Computed values

1. NbCrPt6 (P4/mmm): rev-vdW-DF2 (remark: doubtful: it includes the strain energy of another functional's geometry) formation energy from the elements -0.44 eV/atom
2. monoclinic lead cadmium tin sulfide PbCdSn$_2$S$_4$ (P2/m, no. 10): PET-OMAD-S (machine-learned potential) formation energy from the elements -0.49 eV/atom
3. orthorhombic intermetallic TaVNi$_4$ (Pmmn, no. 59): HSE06 (remark: doubtful: it includes the strain energy of another functional's geometry) formation energy from the elements -0.22 eV/atom
4. hexagonal In$_4$SnC$_2$Te (P$\bar{6}$m2, no. 187): TPSS (remark: doubtful: it includes the strain energy of another functional's geometry) formation energy from the elements 0.58 eV/atom
5. tetragonal intermetallic La$_2$Au$_3$AlSn$_4$ (P$\bar{4}$m2, no. 115): r2SCAN formation energy from the elements -0.60 eV/atom
6. Ga5N2P2Sb (R3m): mBEEF (remark: doubtful: it includes the strain energy of another functional's geometry) formation energy from the elements -0.10 eV/atom
7. Fe2Al3 (I4/mmm): MACE-MPA-0 (machine-learned potential) formation energy from the elements -0.33 eV/atom
8. tetragonal intermetallic YAg$_2$Pb$_2$ (I4/mmm, no. 139): r2SCAN formation energy from the elements -0.13 eV/atom